Computed values

When adsorbed methanol on the bare (0001) surface of rhenium (molecular adsorption, coverage 0.95 nm⁻²) is calculated with rev-vdW-DF2 (remark: the same calculation in r2SCAN+rVV10 missed its lab check), the adsorption energy (negative if bound) is -0.74 eV. When interstitial O near the interface of Al2O3 on GaN(0001) (3.8 Å into the amorphous Al2O3 from interface 1, the Ga face, (0001), of GaN against Al2O3, bonded to 2 Al + 1 O at charge 0, bonded to 3 Al at charge -2) is calculated with HISS (remark: one site in one model; a metastable level in HSE06; the same calculation in HSE06 missed its lab check), the thermodynamic charge-state transition energy (0/-1) from the valence band top of GaN is 1.76 eV and the thermodynamic charge-state transition energy (-1/-2) from the valence band top of GaN is 1.09 eV. We ran r2SCAN molecular dynamics on one impact of a neutral 50 eV Ar atom on rearranged form of amorphous Si3N4 with F and NH (incident along the normal, on a line that passes 0.33 Å from H 1.0 Å below the top and 0.78 Å from N 1.8 Å below the top, slab at 0 K, depths below the host's highest atom, negative above it) (remark: one trajectory, not a mean; a learned potential made the glass) and found that its nearest-neighbor distance of the projectile at t = 24 fs is 1.76 angstrom, its nearest-neighbor distance of the projectile at t = 30.1 fs is 2.14 angstrom, its nearest-neighbor distance of the projectile at t = 44.2 fs is 1.83 angstrom, its nearest-neighbor distance of the projectile at t = 77.4 fs is 2.46 angstrom, its nearest-neighbor distance of the projectile at t = 198.6 fs is 2.49 angstrom and its nearest-neighbor distance of the projectile at t = 279.6 fs is 2.70 angstrom. We ran r2SCAN+rVV10 on polar orthorhombic (Pca21) ZrO<sub>2</sub> (pinned to the (011) surface mesh of the polar phase at -3% biaxial strain, own lowest-energy film orientation) and found that its mean Bader charge on Zr atoms is 2.69 e and its mean Bader charge on O atoms is -1.34 e.